Simulation summary

DFT-HSE06 gives neutral V_{Te} in monoclinic Cd2HgSe2Te in Cm, #8 (36-atom cell) a calculated widest band gap in the vicinity of the Fermi level of 1.291 eV and a calculated highest occupied to lowest unoccupied eigenvalue gap of 1.291 eV.

DFT-HSE06 predicts that orthorhombic Al4PAs2Sb in Amm2, #38 has a calculated widest band gap in the vicinity of the Fermi level of 1.351 eV and a calculated highest occupied to lowest unoccupied eigenvalue gap of 1.351 eV.

DFT-HSE06 predicts that neutral V_{In} in trigonal InGa2Al3P6 in P3m1, #156 (48-atom cell) (remark: doubtful: the moment doesn't fit the electron count, so bands are partly filled on this k-mesh) has a calculated widest band gap in the vicinity of the Fermi level of 1.180 eV, a calculated highest occupied to lowest unoccupied eigenvalue gap of 0.000 eV, a net μ_spin per cell of 1.5 μB and a maximum local spin moment of 0.339 μB.

DFT-HSE06 gives Sn_{As} (site 4 of 4) in orthorhombic In3Al2PAs4 in Imm2, #44 (1 in 20) a calculated widest band gap in the vicinity of the Fermi level of 0.759 eV and a maximum local spin moment of 0.144 μB.